Computed values

Within AM05, tetragonal AlRe2 in No. 139 is found to have a formation energy of -0.25 eV per atom.
Within LDA (VWN), rhombohedral Ni2CoFe in No. 166 is found to have a density of states within about 0.2 eV of the Fermi level of 1.128 states/eV per atom, a mean Fermi velocity of 2.915 10⁵ m/s, a spin polarisation near the Fermi level of -58.10 % and a largest spin moment on one atom of 2.238 μB.